Computed values

r2SCAN predicts that Nb4AlSn [I422] has a calculated energy band gap of 0.00 eV.

r2SCAN gives intermetallic NiCu3Al [#107] (at 5 gigapascals) a D(E) averaged from about 0.2 eV below to about 0.2 eV above EF of 0.408 states/eV per atom.

PBEsol gives CrNb2CN2 [#164] a formation energy from the elements of -0.81 eV atom⁻¹.

PBEsol gives CdHg2ZnS4 [P3m1] a Hill-averaged shear modulus GH of 18.51 GPa, an E_Hill of 50.57 GPa, a stiffness matrix element C11 of 84.75 GPa, a stiffness matrix element C12 of 51.09 GPa, a stiffness matrix element C13 of 46.44 GPa and a stiffness matrix element C33 of 112.4 GPa.